Simulation summary

* interstitial diffusion of F along the (011) twin boundary of the C54 phase of TiSi2, with a the shortest axis and c the longest: RPBE (remark: not checked against measurements; some host atoms leave their sites in the lowest form) defect segregation energy with respect to bulk TiSi2 (negative = bound) -1.10 eV